First-principles data

Task: estimate the Meep, on r2SCAN+rVV10 result for Pr2Ga in Pnma.
Answer: wire-grid extinction ratio at 193 nm 12.2 dB and wire-grid transmittance at 193 nm 26 %

Task: estimate the Meep, on r2SCAN with the gap of HSE06 result for Ca3Bi2 in P-3m1.
Answer: wire-grid extinction ratio at 193 nm 6.8 dB and wire-grid transmittance at 193 nm 22 %

Q: What does Meep, on r2SCAN give for NaPd6PuO8 in Pm-3?
A: The wire-grid extinction ratio at 193 nm is 25.7 dB and the wire-grid transmittance at 193 nm is 28 %.

Task: estimate the Meep, on r2SCAN result for MgCu4Sn-type YMgNi4.
Answer: wire-grid extinction ratio at 193 nm 9.1 dB and wire-grid transmittance at 193 nm 27 %

Task: estimate the Meep, on r2SCAN with the gap of HSE06 result for stannite CuZn2GaSe4.
Answer: wire-grid extinction ratio at 193 nm 33.6 dB and wire-grid transmittance at 193 nm 21 %

Task: estimate the Meep, on r2SCAN with the gap of HSE06 result for BiMgO3 in P21/c.
Answer: wire-grid extinction ratio at 193 nm 37.0 dB and wire-grid transmittance at 193 nm 26 %

Task: estimate the Meep, on r2SCAN result for CrNi6Ga in P4/mmm.
Answer: wire-grid extinction ratio at 193 nm 16.8 dB and wire-grid transmittance at 193 nm 28 %

Q: What does Meep, on r2SCAN+rVV10 give for Ga4Te in I4/m?
A: The wire-grid extinction ratio at 193 nm is 5.0 dB and the wire-grid transmittance at 193 nm is 27 %.

Task: estimate the Meep, on r2SCAN result for NiTaO4 in I41md (gap: own, wavelength: 193, period: 100, width: 30, height: 150).
Answer: wire-grid extinction ratio at 193 nm 15.6 dB and wire-grid transmittance at 193 nm 26 %

Task: estimate the Meep, on r2SCAN+D4 result for telluronevskite (Bi3TeSe2) in P-3m1.
Answer: wire-grid extinction ratio at 193 nm 2.5 dB and wire-grid transmittance at 193 nm 15 %

Task: estimate the Meep, on r2SCAN with the gap of HSE06 result for orthorhombic Cd2SnO4.
Answer: wire-grid extinction ratio at 193 nm 14.4 dB and wire-grid transmittance at 193 nm 46 %

Q: What does Meep, on r2SCAN+rVV10 with the gap of G0W0 from r2SCAN give for Bi2OF4 in C2/c (gap: G0W0, wavelength: 193, period: 100, width: 30, height: 150)?
A: The wire-grid extinction ratio at 193 nm is 0.4 dB and the wire-grid transmittance at 193 nm is 94 %.

Task: estimate the Meep, on r2SCAN with the gap of HSE06 result for perovskite GdCrO3.
Answer: wire-grid extinction ratio at 193 nm 13.9 dB and wire-grid transmittance at 193 nm 35 %

Q: What does Meep, on r2SCAN give for Ti2In2N in P-3m1?
A: The wire-grid extinction ratio at 193 nm is 9.1 dB and the wire-grid transmittance at 193 nm is 27 %.

Task: estimate the Meep, on r2SCAN result for Ba2U2O7 in Imma (gap: own, wavelength: 193, period: 100, width: 30, height: 150).
Answer: wire-grid extinction ratio at 193 nm 30.7 dB and wire-grid transmittance at 193 nm 31 %

Q: What does Meep, on r2SCAN with the gap of HSE06 give for Co2V2O7 in P21/c?
A: The wire-grid extinction ratio at 193 nm is 38.2 dB and the wire-grid transmittance at 193 nm is 25 %.

Q: What does Meep, on r2SCAN give for C14 MoFe2?
A: The wire-grid extinction ratio at 193 nm is 11.3 dB and the wire-grid transmittance at 193 nm is 29 %.

Q: What does Meep, on r2SCAN give for Y3Ag3Al8 in Immm?
A: The wire-grid extinction ratio at 193 nm is 10.7 dB and the wire-grid transmittance at 193 nm is 27 %.

Q: What does Meep, on r2SCAN+U with the gap of HSE06 give for pyrochlore Lu2V2O7?
A: The wire-grid extinction ratio at 193 nm is 21.9 dB and the wire-grid transmittance at 193 nm is 36 %.

Q: What does Meep, on r2SCAN give for Hg6Tl in P4/mmm?
A: The wire-grid extinction ratio at 193 nm is -2.1 dB and the wire-grid transmittance at 193 nm is 10 %.

Q: What does Meep, on r2SCAN give for Ti2B3 in Cmcm?
A: The wire-grid extinction ratio at 193 nm is 23.7 dB and the wire-grid transmittance at 193 nm is 29 %.

Task: estimate the Meep, on r2SCAN result for HfMn3Pd12 in P4/mmm.
Answer: wire-grid extinction ratio at 193 nm 11.1 dB and wire-grid transmittance at 193 nm 25 %

Q: What does Meep, on r2SCAN with the gap of HSE06 give for Sr2Ti3O8 in C2/m?
A: The wire-grid extinction ratio at 193 nm is 29.4 dB and the wire-grid transmittance at 193 nm is 31 %.

Q: What does Meep, on r2SCAN with the gap of HSE06 give for BaLa2O4 in Cmce?
A: The wire-grid extinction ratio at 193 nm is 24.2 dB and the wire-grid transmittance at 193 nm is 28 %.